Calculated properties

Within TASK on r2SCAN geometries, ZnO (P63mc) with Sc on 2.78% of the Zn sites (1.2×10²¹ cm⁻³) (periodic array of neutral dopants, at the undoped r2SCAN lattice, no spin-orbit coupling) (remark: the same calculation in HSE06 missed its lab check) is found to have a ΔE_BM (pristine host, rigid-band model, equal electron density) of 1.281 eV, an optical effective mass of the undoped host in the rigid-band approximation at the same electron concentration of 0.460 m₀ and a bare plasma frequency ω_p of the pristine host under rigid-band n-type doping to the same carrier density of 1.88 eV.
Se-doped InP (F-43m, 3.1×10²⁰ cm⁻³, 1.56% of P sites substituted) (periodic dopant array, charge state q = 0, cell fixed to the undoped r2SCAN+rVV10 lattice, no SOC) was studied in TASK on r2SCAN geometries (remark: the same calculation in HSE06 missed its lab check), where its ΔE_BM (pristine host, rigid-band model, equal electron density) equals 0.712 eV, its optical effective mass of the undoped host in the rigid-band approximation at the same electron concentration equals 0.267 m₀ and its bare plasma frequency ω_p of the pristine host under rigid-band n-type doping to the same carrier density equals 1.26 eV.